Formula & Space group & Case & Theory & HSE06 migration energy for vacancy-mediated Ag diffusion along the most favorable pathway [eV] \\
\hline
Ag2ZnSiO4 & Pc & ion: Ag, by: vacancy, directions: 1 & HSE06 (on a learned potential's structures, which DFT didn't relax again where its forces were small, with any size correction from that potential's own relaxations, and in HSE06's lattice) & 0.28 \\